Simulation summary

We ran DFT (PBEsol) on PtCd<sub>3</sub> (No. 12) and found that its lowest zone-centre optic mode frequency (negative when imaginary) is 47.06 cm⁻¹.